DFT results

Q: What does GGA-PBEsol give for a single Hf adatom at a close-packed step on the W(110) surface?
A: The total-energy difference, adatom at the base of the step minus adatom on the terrace is -0.953 eV.

Task: estimate the r²SCAN+rVV10 result for an adsorbed Cr monomer at a type-B step (triangular microfacet) on Ir(111).
Answer: total-energy difference, adatom at the base of the step minus adatom on the terrace -0.738 eV

Q: What does GGA-PBEsol give for a single Rh adatom at a close-packed step on the Pt(100) surface (remark: functionals disagree on its spin)?
A: The total-energy difference, adatom at the base of the step minus adatom on the terrace is -0.246 eV.

Task: estimate the RPBE result for a single hafnium adatom at an A-type step, with its square microfacet, on Os(0001).
Answer: total-energy difference, adatom at the base of the step minus adatom on the terrace -1.335 eV